{"compound": "BaInAlTe₄", "space_group": "#125", "system": "at 600 K", "method": "r2SCAN+rVV10", "median free path of the heat carriers [nm]": 17, "median group velocity of heat-carrying phonons [km/s]": 1.5, "thermal-conductivity-weighted median phonon lifetime [ps]": 10}
{"compound": "Ca2(CN2)F2", "space_group": "P-3m1", "system": "at 300 K", "method": "DFT-r2SCAN", "median free path of the heat carriers [nm]": 11, "median group velocity of heat-carrying phonons [km/s]": 3.4, "thermal-conductivity-weighted median phonon lifetime [ps]": 3.0}